Computed values

PET-OMAD-S (machine-learned potential) gives NaBaTiBiO6 [F-43m] (ε_[001] = -1%, uniaxial) an E(ε) − E(0) of 1.035 meV/atom and a longitudinal stress in uniaxial tension (+) or compression (−) of -2.540 GPa.